Calculated properties

Pb₂ZrTiO₆ (R3m), -0.8% biaxial strain parallel to (0001) by PBEsol -> V/N 13 Å3/atom